interstitial H in amorphous In-Ga-Zn oxide (In:Ga:Zn = 10:1:1), 177-atom sample no. 2, Fermi level at the conduction band minimum, against ½H2 by DD-PBE0 (remark: a learned potential made the glass; the activation energy is too high, to judge by measurements) → lowest formation energy plus long-range migration barrier (charge +1) 0.23 eV
interstitial hydrogen in amorphous indium gallium zinc oxide (In:Ga:Zn = 3:2:1), simulation cell of 174 atoms, sample ID 6, Fermi level at the conduction band bottom, energies vs. ½H2 by HISS (remark: a learned potential made the glass; the activation energy is too high, to judge by measurements) → lowest formation energy plus long-range migration barrier (charge +1) 0.54 eV
oxygen vacancy (V_O) in amorphous gallium zinc oxide with Ga:Zn = 1:5, simulation cell of 150 atoms, sample ID 2, Fermi level at the conduction band bottom, energies vs. ½O2 by HISS (remark: a learned potential made the glass; not checked against measurements) → lowest formation energy plus long-range migration barrier (charge +2) 5.46 eV
interstitial hydrogen in amorphous indium gallium zinc oxide (In:Ga:Zn = 2:1:3), averaged over samples, Fermi level at EC, chemical potential from ½H2 by DD-PBE0 (remark: a learned potential made the glass; the activation energy is too high, to judge by measurements) → lowest formation energy plus long-range migration barrier (charge +1) 0.43 eV